compound, space group, functional, result
GaSe2, P-1, r²SCAN+rVV10, shear modulus μ 11.9 GPa; modulus of elasticity in tension 30.9 GPa; Poisson coefficient 0.30; density ρ 4.87 g/cm3; bulk modulus of elasticity 24.2 GPa; universal anisotropy index (5G_V/G_R + K_V/K_R − 6) 5.3
MgPd2Sb, P63/mmc, r2SCAN, interband ε_2 averaged over 800–2500 nm 14